Y5Si3 (P63/mcm), at 300 K; r²SCAN (remark: metallic, and in good metals electrons carry most of the heat; the lattice part leaves out scattering by electrons, so may be too high); electronic thermal conductivity by Wiedemann Franz at 300 K: 5.5 W/(m K); lattice thermal conductivity (a): 4.3 W/(m K); lattice thermal conductivity (b): 4.3 W/(m K); lattice thermal conductivity (c): 3.3 W/(m K)